With r2SCAN, we obtain for Cs$_{2}$ZnO$_{2}$ (Ibam) a ρ of 5.32 g/cm^3, a formation energy with respect to competing phases of 33 meV atom⁻¹ and an atomization energy per atom of 3.10 eV/atom.
With r2SCAN, we obtain for ThCr2Si2-type BaNi$_{2}$As$_{2}$ a ρ of 6.68 g/cm^3, a formation energy with respect to competing phases of -7 meV atom⁻¹, an atomization energy per atom of 4.16 eV/atom and a density of states at the Fermi level of 0.70 per eV per atom.
With r2SCAN, we obtain for Ni$_{3}$Cu$_{2}$Be$_{4}$Zn$_{2}$ (I4/mmm) a ρ of 7.11 g/cm^3, a formation energy with respect to competing phases of 21 meV atom⁻¹, an atomization energy per atom of 3.92 eV/atom and a density of states at the Fermi level of 0.33 per eV per atom.
Experiment gives MgSb2O6 (P42/mnm) a density of 5.7 g/cm³ (bystromite, natural mineral). Calculations on byströmite (MgSb$_{2}$O$_{6}$) with r2SCAN+rVV10 yield a ρ of 6.03 g/cm^3, a formation energy with respect to competing phases of -138 meV atom⁻¹ and an atomization energy per atom of 4.75 eV/atom.
Calculations on Rb$_{2}$CaHf$_{11}$N$_{16}$ (P$\bar{3}$m1) with r2SCAN yield a ρ of 8.76 g/cm^3, a formation energy with respect to competing phases of 26 meV atom⁻¹ and an atomization energy per atom of 6.73 eV/atom.
Experiment gives Mg2Ga (P-62c) a density of 3.25 g/cm³ (single crystal, X-ray density). Calculations on Mg$_{2}$Ga (P$\bar{6}$2c) with r2SCAN yield a ρ of 3.33 g/cm^3, a formation energy with respect to competing phases of -4 meV atom⁻¹, an atomization energy per atom of 2.24 eV/atom and a density of states at the Fermi level of 0.31 per eV per atom.
Calculations on LaIr$_{2}$Al$_{2}$ (P4/nmm) with r2SCAN yield a ρ of 10.15 g/cm^3, a formation energy with respect to competing phases of -18 meV atom⁻¹, an atomization energy per atom of 6.04 eV/atom and a density of states at the Fermi level of 0.41 per eV per atom.
Calculations on LaNdPt2InSnGe2 (Immm) with r2SCAN yield a ρ of 9.71 g/cm^3 and a density of states at the Fermi level of 0.351 per eV per atom.
In the lab, LiYF4 (I41/a) shows a density of 3.99 g/cm³ (scheelite). With rVV10, we obtain for scheelite LiYF$_{4}$ a ρ of 3.91 g/cm^3.
Calculations on NaVTeO$_{6}$ (P3) with r2SCAN+U yield a ρ of 4.34 g/cm^3 and a formation energy with respect to competing phases of 34 meV atom⁻¹.
With optB86b-vdW, we obtain for K$_{4}$In$_{2}$O$_{3}$ (C2/m) a ρ of 3.46 g/cm^3 and a formation energy with respect to competing phases of 1 meV atom⁻¹.
Measurements on PbWO4 (I41/a) find a density of 8.28 g/cm³ (tetragonal). Calculations on scheelite-type PbWO$_{4}$ with r2SCAN yield a ρ of 8.36 g/cm^3, a formation energy with respect to competing phases of -66 meV atom⁻¹ and an atomization energy per atom of 5.78 eV/atom.
Experiment gives BaBrF (P4/nmm) a density of 4.96 g/cm³ (tetragonal). With r2SCAN+rVV10, we obtain for matlockite-type BaBrF (P4/nmm) a ρ of 5.24 g/cm^3, a formation energy with respect to competing phases of -70 meV atom⁻¹ and an atomization energy per atom of 5.01 eV/atom.
With r2SCAN, we obtain for ThGe$_{2}$O$_{6}$ (P$\bar{3}$1m) a ρ of 7.32 g/cm^3 and an atomization energy per atom of 6.02 eV/atom.
Calculations on CdBe$_{15}$S$_{16}$ (I$\bar{4}$3m) with r2SCAN yield a ρ of 2.63 g/cm^3 and a formation energy with respect to competing phases of 27 meV atom⁻¹.
When YB2 (P6/mmm) is measured, the density is 5.05 g/cm³ (AlB2 type, calculated from lattice parameters). Calculations on AlB2-type YB$_{2}$ (P6/mmm) with PBE yield a ρ of 5.06 g/cm^3, a formation energy with respect to competing phases of -4 meV atom⁻¹, an atomization energy per atom of 6.14 eV/atom and a density of states at the Fermi level of 0.32 per eV per atom.